{"compound": "gas-phase electron-impact dissociative ionization e + PbCl4 → PbCl3⁺ + Cl + 2e", "method": "PBE0-D3(BJ)//ωB97X-D3(BJ)", "remark": "not checked against measurements", "thermochemical reaction threshold ΔE(0 K) [eV]": 11.76}
{"compound": "bare Mo(110) surface", "system": "surface Mo atom (bonded to 10 Mo, and to C of the adsorbate; level with the adsorbate-free surface's top heavy atom; one of 5 alike) beside reacted GaMe3 (split into CH3Ga (on Mo) and 2 × CH3 (on Mo)), adsorbate coverage of 0.89 per nm²", "method": "r2SCAN ΔSCF on r2SCAN+rVV10 geometries", "remark": "its lab check passed, but had no case like this; other products may be lower", "Fermi-referenced Mo 3d5/2 XPS binding energy calibrated to a single measured peak [eV]": 227.74, "E_B(Mo 3d5/2) − E_B(substrate Mo 3d5/2) [eV]": -0.15, "Mo 3d5/2 XPS shift due to initial-state effects, measured from the substrate's own peak [eV]": -0.01, "Mo 3d5/2 core-level shift from the substrate line (final-state part only) [eV]": -0.14}
{"compound": "the reaction SiCl3OC(CH3)(CHC(CH3)(O))* → SiCl2OC(CH3)(CHC(CH3)(O))* + Cl* on Ru/Si-terminated CsCl-type RuSi(110)", "method": "harmonic transition-state theory on r2SCAN+rVV10//rev-vdW-DF2", "remark": "the same calculation in rev-vdW-DF2 missed its lab check on barriers", "300 °C reverse rate constant per site at unit coverages, log10(k/s⁻¹)": -4.1, "log10 γ at 300 °C, γ = reaction probability per gas-surface collision": -3.3}
{"compound": "an isolated pair of neutral Se and I atoms", "system": "lowest electronic state found, positive if the I end is positive", "method": "scalar-relativistic r2SCAN", "μ at 0.3 Å separation [D]": -1.76, "μ at 0.35 Å separation [D]": -2.43, "μ at 0.4 Å separation [D]": -1.37, "μ at 0.45 Å separation [D]": -2.45, "μ at 0.5 Å separation [D]": -0.24, "μ at 0.6 Å separation [D]": -0.04}